First-principles data

| Compound | Space group | Method | net magnetic moment μ [μB per atom] |
|---|---|---|---|
| Mn3Ir | P63/mmc | r2SCAN | 1.00 |
| CaZnO2 | R-3m | r2SCAN | 0.00 |